r²SCAN predicts that a Si dangling bond (backed by three N) with added S near the interface of SiO2 on Si3N4 (d_int = 2.0 Å (in a-Si3N4, from interface #1)) (remark: one site in one model; the glass itself may hold the carrier; a lower structure may be missing; the same calculation in HSE06 missed its lab check) has a (0/-1) charge transition level above the VBM of amorphous Si3N4 of 0.87 eV.